[r²SCAN+rVV10 with HSE06 band edges] cubic lead sulfide (100) grown on cubic cadmium selenide (110): ΔEv (film relative to the substrate) = 0.65 eV